Simulation summary

| Compound | Symmetry | Theory | ρ_calc [g/cm³] | Energy above the lowest-energy combination of other phases [meV/atom] | Cohesive energy Ec [eV/atom] | Fermi-level density of states [per eV per atom] |
|---|---|---|---|---|---|---|
| Ni5Zn2Si | I4/mmm | r²SCAN | 8.52 | 39 | 4.17 | 0.51 |